Compound & Symmetry & Theory & Cell volume per atom [Å³ per atom] \\
\hline
Sr$_2$MnSnO$_6$ & R$\bar{3}$, #148 & r2SCAN & 12.1 \\
Mn(SeO3)2 & P21/c & r2SCAN+U & 14.0 \\
CsWF$_7$ & R3m, #160 & PBE & 19.7 \\
Ba4I3ClF4 & P4mm & r2SCAN & 28.4 \\